ordered In0.6Al0.4P0.4As0.6 (R3m), +1% biaxial strain parallel to (0001) by DFT-PBEsol (remark: without LO-TO splitting) => ω_max(Γ) 424 cm-1
P2SSe2 (C2/m) by rVV10 => ΔEf 0.0 eV/atom
ZrTaMo3 (Fmm2) by SCAN+rVV10 => density of electronic states g(E) within roughly 0.4 eV on either side of the Fermi level 0.785 states/eV per atom
NaCd2AlS4 (I-42m) by PET-OMat-S+D3(BJ) (machine-learned potential) => c44 23.04 GPa, Poisson's ratio from the Hill-averaged bulk and shear moduli 0.374, aggregate compressional wave velocity VP 4.328 km s⁻¹, polycrystalline transverse sound velocity 1.942 km s⁻¹, Debye temperature derived from elastic moduli 227.2 K
Ga4SnGe3Se4 (Cm) by HISS (remark: doubtful: it includes the strain energy of another functional's geometry) => E_mix (ref. GaGeSe and GaSnSe, both R-3m) -0.166 meV atom⁻¹
Ti2NiAl3 (R-3m) by DFT-HSE06 => computed VBM–CBM gap 0.0 eV
NaTlFe2Se4 (C2) by DFT-PBEsol => mean distance between the selenium site and the 2 closest atoms 2.302 Å
Ta2CuAl (I4/mmm) by DFT-r2SCAN => atomic volume 16 A^3/atom
Cu3Zn (P-6m2) by DFT-r2SCAN => room-temperature resistivity 4 uOhm cm
ordered Cd0.8Zn0.2Se0.2Te0.8 (I-4m2) by SOGGA => atomic volume 31 A^3/atom
ScZr2Si (I-4m2) by DFT-PBEsol => bulk modulus 102 GPa
ordered Mg0.2Zn0.8Se0.2Te0.8 (Imm2) by DFT-PBEsol => CBM effective mass 0.10 m₀
IrRhPt10 (I4/mmm), +3% biaxial strain parallel to (001) by PET-OMAD-S (machine-learned potential) => lowest optical-branch frequency at the BZ center (negative for an imaginary mode) 60.81 cm-1
NbZrSnSe6 (R3) by rVV10 => ΔEf -0.8 eV/atom
Ti3CuRh2 (P4/mmm) by DFT-r2SCAN => computed VBM–CBM gap 0.0 eV
Sc2HfO2 (Immm) by OFR2 => ΔEf -2.3 eV/atom
FeMnNi (I4mm) by DFT-PBEsol (remark: doubtful) => crystallographic density Dx 8.995 g/cm^3, average nearest-neighbor distance 2.429 Å, unit-cell parameter a 2.433 Å, c-axis length 10.57 Å, mean distance between the manganese site and the 12 closest atoms 2.446 Å
ZrNbGaC (P63mc) by DFT (LDA) => density of electronic states g(E) within roughly 0.2 eV on either side of the Fermi level 0.288 states/eV per atom
TlHCl (I4/mmm) by HSE06+BSE => lowest direct exciton binding energy 0.807 eV, lowest bright exciton energy 3.564 eV, n_BSE(589 nm) 2.115
In4N3As (Pmm2) by optB88-vdW => atomic volume 19 A^3/atom
Hg2Zn3S2Se3 (R3m) by PBE0 => computed VBM–CBM gap 1.4 eV
Si2CGe (Fmm2), -2.4% strain along the [001] axis, no transverse cell relaxation by DFT-HSE06 => lowest optical-branch frequency at the BZ center (negative for an imaginary mode) 156.5 cm-1
LaCoGe3 (I4mm) by LAK => density of electronic states g(E) within roughly 0.2 eV on either side of the Fermi level 0.361 states/eV per atom
C54 titanium disilicide by DFT-PBEsol => room-temperature resistivity 11 uOhm cm [experimental value: resistivity = 18 μΩ cm (bulk material, depends strongly on preparation)]
SrAlGaB2O7 (R3), -1.5% biaxial strain parallel to (0001) by DFT-PBEsol => lowest optical-branch frequency at the BZ center (negative for an imaginary mode) -36.07 cm-1
Sn4ZrS4Se6 (P3m1) by r2SCAN+D3(BJ) => directionally averaged hole effective mass (harmonic mean) 0.692 m₀
BaCu2SiTe3Se (Cm) by DFT-PBEsol (remark: without LO-TO splitting) => ω_max(Γ) 379 cm-1
PtPdIn (C2/m) by DFT-r2SCAN => density of electronic states g(E) within roughly 0.2 eV on either side of the Fermi level 0.304 states/eV per atom, free-carrier plasma energy averaged over all directions 5.500 eV, direction-averaged ρλ 13.61 10⁻¹⁶ Ω m²
Nb3Co2Al3 (P-62m) by PBEsol+SOC => net magnetic moment μ 0.2 μB/atom
Cu3NiAl8 (Pm-3m) by DFT-HSE06 => bulk modulus 103 GPa
ordered LiTlS0.5Te1.5 (C2), -0.5% biaxial strain parallel to (001) by MACE-MPA-0 (machine-learned potential) => lowest optical-branch frequency at the BZ center (negative for an imaginary mode) 34.74 cm-1
ordered PbSnSeS0.5Te0.5 (Pmmm) by r2SCANh (remark: doubtful: the cell and its end members may not have kept one structure) => E_mix (ref. Pb2Sn2Se3Te and Pb2Sn2S3Te, both Pmmm) 0.661 meV atom⁻¹